DFT results

| compound | symmetry | functional | refractive index at long wavelengths | electronic permittivity | refractive index at 589 nm | birefringence at long wavelengths | birefringence at 589 nm | onset of direct absorption at 1 per μm [eV] |
|---|---|---|---|---|---|---|---|---|
| orthorhombic BaMoON₂ | C222₁ | r2SCAN shifted to the HSE06 gap | 2.80 | 7.86 | 3.23 | 0.346 | 0.705 | 2.09 |